gaseous ZnMe⁺, singlet, cation of: methylzinc / ωB97X-D3(BJ) / zero-point energy: 0.972 eV / lowest harmonic wavenumber ν̃_min: 504 1/cm / largest harmonic wavenumber: 3223 1/cm
gas-phase dissociation SiBr(NMe2)3⁻ → SiBr(NMe2)2⁻ + NMe2 / ωB97M-V//ωB97X-D3(BJ) (remark: not checked against measurements; the ion is at best metastable; a dipole-bound anion wouldn't show in this basis) / dissociation energy at 0 K: 1.63 eV
gas-phase dissociation Ru(EtCp)Et(CO) → RuEt(CO) + EtCp / B2GP-PLYP-D3(BJ)//ωB97X-D3(BJ) (remark: not checked against measurements) / bond strength (BDE, 0 K): 4.46 eV
YGa2 (space group P6/mmm, no. 191), r2SCAN-relaxed structure / r2SCAN + spin-orbit coupling + Boltzmann transport with a constant mean free path (remark: the same calculation in r2SCAN missed its lab check; the lattice has imaginary phonons at 295 K in one or more functionals) / weak-field ordinary Hall coefficient at 295 K with the magnetic field along the a axis: 0.404 ×10⁻¹⁰ m³/C / normal Hall coefficient at 295 K in a weak magnetic field parallel to c (negative for n-type conduction): 1.33 ×10⁻¹⁰ m³/C / direction-averaged ordinary low-field Hall coefficient R_H at 295 K (negative for electrons): 0.714 ×10⁻¹⁰ m³/C